La1 Te3 Zr1 in C2/m, (001) facet, 9.4 Å thin film / r2SCAN meta-GGA / surface formation energy: 0.25 J/m2
Co3 Ni4 Pd1 in R3m / DFT-LDA (remark: doubtful: it includes the strain energy of another functional's geometry) / formation energy per atom: 0.09 eV per atom
C1 Hf6 N2 in P3̄1m, (112̄0) facet, 5.6 Å thin film / vdW-DF3-opt2 / theoretical electronic band gap: 0.00 eV
F1 O3 Se1 Y1 in P2₁/m, (010) facet, 3.5 Å thin film / HISS / ionization potential: 7.67 eV
Ni6InGa in P4/mmm, neutral Ga-on-In antisite, 32-atom cell, from the pure elements / PET-OMat-S (machine-learned potential) / E_form: -0.81 eV
MoCoGa in F-43m, (110) surface, 5.9 Å film / WC (remark: doubtful: it includes the strain energy of another functional's geometry) / surface formation energy: 2.69 J/m2
ZnMoO4 in P2/c, Re substituting for Zn, 1 in 4 / AM05 / total spin moment m_s of the cell: 1.041 μ_B
S4 Te2 W3 in Cm / HSE06+D3(BJ) / theoretical electronic band gap: 1.28 eV
Al1 As2 In4 P3 in Imm2 / DFT (PBEsol) / V/N: 25.4 Å³/atom
P1 Se1 Y1 Zr1 in R3m / PET-OMat-S (machine-learned potential) / Voigt–Reuss–Hill shear modulus: 54.01 GPa / E_VRH: 135.8 GPa / C11: 149.1 GPa / C12: 54.44 GPa / C13: 66.02 GPa / C33: 170.1 GPa
inverse spinel NiFe2O4 in Imma, Co substituting for Ni, 1 in 4 / B1WC (remark: doubtful) / theoretical widest DOS gap near the Fermi level E_F: 0.538 eV / theoretical energy separation between the highest filled and lowest empty states: 0.000 eV / total spin moment m_s of the cell: 35 μ_B / highest spin magnetic moment among all atomic sites: 4.103 μ_B
Al3 Ir1 Pt2 in I4/mmm, Va_Al× (next to 4 Al, 4 Ir and 4 Pt), 24-atom supercell, elemental reference states / optB88-vdW (remark: doubtful: it includes the strain energy of another functional's geometry) / E_form: 1.47 eV
MnAu3 in P63/mmc, (0001) surface, 11.7 Å film / LDA (VWN) (remark: not the ground state) / theoretical electronic band gap: 0.00 eV
Rh1 Ru1 Ti2 in Fm3̄m, (110) facet, 6.5 Å thin film / vdW-DF3-opt1 (remark: doubtful: it includes the strain energy of another functional's geometry) / surface formation energy: 2.35 J/m2
Fe1 Pt3 Si4 Y2 in C222, Lu_Y, on 1 of 6 sublattice sites / HSE06 hybrid DFT / substitution energy E_sub: 0.34 eV
Al1 Fe1 Mn1 Ru1 in R3m / r2SCAN meta-GGA (remark: doubtful) / density of states within about 0.4 eV of the Fermi energy: 0.664 states/eV per atom / highest spin magnetic moment among all atomic sites: 2.900 μ_B
Co2 Ir3 La18 Ni1 in P1̄ / HSE06 hybrid DFT (remark: doubtful: it includes the strain energy of another functional's geometry) / formation energy per atom: -0.23 eV per atom
A15 Cr₃Pt in Pm3̄n, Sn_Pt, on 1 of 8 sublattice sites / HSE06 hybrid DFT (remark: doubtful: the cells may differ in a second way, such as a distortion that only some of them made, so their differences needn't come from the stated change) / substitution energy E_sub: 0.16 eV
Cl1 Sc1 Se1, Va_Se× in a sheet, 36 atoms per supercell / HSE12 / theoretical widest DOS gap near the Fermi level E_F: 1.451 eV / highest spin magnetic moment among all atomic sites: 0.230 μ_B
Ga6 In1 N4 Sb3 in Cm / r2SCAN meta-GGA / density of states within about 0.4 eV of the Fermi energy: 0.210 states/eV per atom
ZnSe in R3m / r2SCAN meta-GGA / theoretical smallest valence-to-conduction band gap at the same k-point: 1.913 eV [experiment: ZnSe (sphalerite, F-43m): band gap 2.58 eV (at Γ)]
Sr3Nb4O12 in Im-3, neutral Sr vacancy, 38-atom cell, from the pure elements / OFR2 (remark: doubtful: it includes the strain energy of another functional's geometry) / E_form: 3.82 eV
I1 Pt1 Sr2 in P2₁/m / MACE-MPA-0 (machine-learned potential) / formation energy per atom: -1.16 eV per atom
rock-salt ScP in Fm-3m / M06-SX / theoretical electronic band gap: 0.00 eV [experiment: band gap 1.1 eV (p to d gap)]